First-principles data

When La3Y3Hg3Mg2Al (Imm2) is calculated with rVV10, the calculated bandgap energy is 0.00 eV.
We ran r2SCAN on Zn2RhV5 (P-4m2) and found that its calculated bandgap energy is 0.00 eV.
When IrNb (P4/mmm) (-1.5% uniaxial strain along [100], other dimensions held) is calculated with OFR2, the calculated bandgap energy is 0.00 eV. Experimentally, unstrained IrNb (phase not stated) has a band gap of 0 eV (a metal, no gap).
We ran LDA on AlTi2O (P6_3/mmc) and found that its calculated bandgap energy is 0.00 eV.
When Ga2Cd2Sr (I4/mmm) is calculated with r2SCAN, the calculated bandgap energy is 0.00 eV.
We ran DD-RSH-CAM on wolframite-type VInO4 (+1.5% biaxial strain in the (001) plane) and found that its calculated bandgap energy is 3.97 eV.
We ran HSE06+D3(BJ) on Bi3SbS3Te3 (Pm) (-2.4% uniaxial strain along [010], other dimensions held) and found that its calculated bandgap energy is 0.83 eV.
When KSrSCl (R3m) is calculated with RS-DDH, the calculated bandgap energy is 5.31 eV.